Y2Pd6Sb3 (P-62m), (10-10) surface, 13.1 Å film by TM -> DOS near EF (about ±0.2 eV) 0.472 states/eV per atom
tetragonal V5Sb4 (No. 87) by r2SCAN+D3(BJ)+SOC -> DOS near EF (about ±0.2 eV) 0.665 states/eV per atom
PtAg3 (Pm-3m), (311) surface, 7.3 Å film by r2SCAN -> DOS near EF (about ±0.2 eV) 0.308 states/eV per atom
trigonal Al2CuRu3 (No. 164), (10-10)-oriented surface, film 10.9 angstroms in thickness by PBEsol -> DOS near EF (about ±0.2 eV) 0.834 states/eV per atom
tetragonal Ru3Nb (No. 139), (100)-oriented surface, film 5.8 angstroms in thickness by optB88-vdW -> DOS near EF (about ±0.2 eV) 1.376 states/eV per atom
tetragonal Zn4FeSc5 (No. 123), (110)-oriented surface, film 4.6 angstroms in thickness by PBEsol -> DOS near EF (about ±0.2 eV) 1.260 states/eV per atom
Hf2Ru6C (Fm-3m) by MS1 -> DOS near EF (about ±0.2 eV) 0.810 states/eV per atom
PdMg3, film, in (11-20) orientation,, thickness: approx. 12 Å by rev-vdW-DF2 (remark: doubtful) -> DOS near EF (about ±0.2 eV) 0.521 states/eV per atom
Mo2C (R-3m), (11-20) surface, 5.9 Å film by r2SCAN+SOC -> DOS near EF (about ±0.2 eV) 0.795 states/eV per atom
rhombohedral Pd3S2 (No. 155) by r2SCAN -> DOS near EF (about ±0.2 eV) 0.362 states/eV per atom
tetragonal Ga3VTi4 (No. 140), (101)-oriented surface, film 11.0 angstroms in thickness by r2SCAN (remark: doubtful) -> DOS near EF (about ±0.2 eV) 0.665 states/eV per atom, electron spin polarization in an energy window around EF 9.22 %, maximum local spin moment 1.982 μB
orthorhombic Al4FeLa (No. 51), (001)-oriented surface, film 20.7 angstroms in thickness by HSE06 -> DOS near EF (about ±0.2 eV) 0.414 states/eV per atom